[TASK] hydrogen interstitial close to the amorphous HfO2/amorphous SiO2 interface, 0.8 Å into the amorphous HfO2 from interface 1, bonded to 1 O at charge +1, bonded to 2 Hf at charge -1 (remark: one site in one model; a metastable level in HSE06; the H stays a proton, with its electrons on the stack's own atoms; the same calculation in HSE06 missed its lab check): (+1/0) charge transition level above the a-HfO2 VBM = 4.91 eV, (0/-1) charge transition level above the a-HfO2 VBM = 1.51 eV
[DFT (r2SCAN)] V_O defect in the interface region of a-HfO2 on a-Al2O3, 1.9 Å into the amorphous HfO2 from interface 1 (remark: one site in one model; one charge is only metastable; the glass itself may hold the carrier; the defect moves or rebonds away from this site; a lower structure may be missing; the same calculation in HSE06 missed its lab check): (+2/+1) charge transition level above the a-HfO2 VBM = 4.67 eV